Calculated properties

NaRbK$_{2}$OI$_{2}$ [I4mm, #107]; PBEsol; C33: 27.88 GPa; C44: 3.38 GPa; Poisson's ratio (Voigt–Reuss–Hill average): 0.306; polycrystalline longitudinal elastic wave velocity v$_{l}$: 2.724 km s⁻¹; aggregate shear-wave velocity V$_{S}$: 1.441 km s⁻¹; θ$_{D}$ from the mean sound velocity: 148.8 K
ordered Cs$_{1.5}$Na$_{1.5}$H$_{2}$F [Amm2, #38]; r²SCAN; mass per unit volume: 3.058 g cm⁻³; average nearest-neighbour interatomic distance: 2.446 Å; a-axis lattice constant: 5.818 Å; b-axis length: 5.778 Å; lattice constant c: 16.47 Å; mean separation ⟨d⟩ between cesium and its 6 closest neighbors: 2.974 Å
stibnite Sb$_{2}$S$_{3}$ [Pnma, #62], uniaxial strain ∥ [001]: +1%; PBEsol+D3(BJ); calculated smallest direct gap: 1.313 eV; vs experiment: unstrained Sb2S3 (Pnma): smallest direct gap = 1.72 eV (single crystal, optical absorption)
B$_{2}$PAs [P$\bar{4}$m2, #115], uniaxial strain ∥ [100]: -3.6%; GFN1-xTB (tight binding); volume per atom: 12 Å3/atom
PtSSe [P3m1, #156]; HSE06+D3(BJ) (remark: doubtful: it relaxed to a cell whose proportions differ from the given one's by over 8%); volume per atom: 18 Å3/atom
CsKS (cesium potassium sulfide) [R$\bar{3}$m, #166]; PBEsol; volume per atom: 38 Å3/atom
RbK2ReO4 [I-4], under 10 GPa pressure; HISS; calculated smallest direct gap: 4.492 eV
ordered Al$_{2}$Sb$_{0.5}$P$_{0.5}$Bi [I$\bar{4}$, #82]; PBEsol; E$_{f}$: -0.1 eV atom⁻¹
CuGa3P2Te2 [P-4m2]; SG4; bulk modulus B: 70 GPa
ordered Sn$_{3.5}$Ge$_{3}$Si$_{0.5}$Pb [Pm, #6]; optB88-vdW (remark: doubtful: it includes the strain energy of another functional's geometry); alloy formation enthalpy from the Pm parent compounds Sn$_{7}$Ge$_{6}$Si$_{3}$ and Sn$_{7}$Ge$_{6}$Pb$_{3}$: 12.15 meV atom⁻¹
Ca-Ru-Ga compound Ca$_{2}$RuGa$_{3}$ [R$\bar{3}$m, #166]; optB88-vdW; density of states N(E) averaged over approximately E$_{F}$ ± 0.4 eV: 0.612 states/eV per atom
Cd$_{2}$MgSTe$_{2}$ [I$\bar{4}$m2, #119]; r²SCAN; volume per atom: 31 Å3/atom